Q: What does transition-state theory on rev-vdW-DF2//r2SCAN+rVV10 (no better than guessing on published processes) give for the initial uptake of Mo(CO)6 after the inhibitor benzenethiol (100 Pa; a layer with a one-molecule gap in each cell wherever it stays) on bare Mo(110) surface versus an amorphous Si3N4 surface with 4.3 NH2 per nm² and 4.3 NH per nm² (at 10 Pa precursor) (remark: this method missed its lab check on sticking probabilities; first steps on ideal surfaces, not a film's selectivity; one patch of a glass that a learned potential made; the slab has a lower form; this approach missed its lab check on selectivity; uptake on Mo(110) may be too high)?
A: The log10(R_Mo(110)/R_Si3N4) for uptake at 150 °C is 13.2, the log10(R_Mo(110)/R_Si3N4) for uptake at 250 °C is 11.5 and the log10(R_Mo(110)/R_Si3N4) for uptake at 350 °C is 10.3.